Ba2MgAg3Zn4 [P-4m2], neutral Ag-on-Zn antisite (site 2 of 3), 30-atom cell | DFT-PBEsol | density of electronic states g(E) within roughly 0.4 eV on either side of the Fermi level: 0.544 states/eV per atom
Ca₂MnRh₃ [R3̄m], neutral vacant Mn site (Va_Mn), simulation box of 36 atoms | DFT-r2SCAN | density of electronic states g(E) within roughly 0.4 eV on either side of the Fermi level: 0.657 states/eV per atom | spin polarisation near the Fermi level: 7.43 % | total spin magnetic moment of the cell: 3.149 Bohr magnetons | max. atomic spin moment m_s: 3.643 Bohr magnetons
Ba₆Pt₂Au [P3̄1m], (101̄0) face, 6.8 Å thick film | DFT-PBEsol | density of electronic states g(E) within roughly 0.2 eV on either side of the Fermi level: 0.722 states/eV per atom
Li₃NpO₄ [Fmmm], Li-site Mg (Mg_Li) (site 1 of 3), substituted fraction x = 1/12 | DFT-r2SCAN | total spin magnetic moment of the cell: 9 Bohr magnetons | max. atomic spin moment m_s: 2.151 Bohr magnetons
RaCd2P2 [P-3m1], (11-20) surface, 11.0 Å film | DFT-PBEsol | ionization potential: 3.8 eV
YSc2Te4 [C2/m] | HSE03 | theoretical bandgap energy: 0.0 eV
CaScBi₂ [R3̄m], Bi-site Sn (Sn_Bi), substituted fraction x = 1/14 | DFT-PBEsol | ΔE_sub: 0.3 eV
ordered In₀.₅Ga₀.₅P₀.₅As₀.₅ [Pmm2], (010) face, 14.2 Å thick film | DFT-PBEsol | γ_surf: 0.7 J/m2
SrAg₂S₂ [P3̄m1] | HLE17 | reciprocal of the direction-averaged inverse hole effective mass: 0.556 m0
Fe₁₄CoNi [Cmmm], neutral vacant Fe site (Va_Fe) (site 2 of 6), simulation box of 32 atoms | DFT-r2SCAN | avg. 1NN radial relaxation around the defect (+ outward, − inward): -0.100 angstrom | maximum host-atom displacement: 0.104 angstrom
Cr2SnSi3 [C2] | AM05 (remark: doubtful: the gap is so narrow that the bands may be crossed or inverted) | theoretical bandgap energy: 0.1 eV
Sc₃RuAl₃Sn₂ [P6̄2m], (101̄0) face, 12.0 Å thick film | vdW-DF-cx | theoretical bandgap energy: 0.0 eV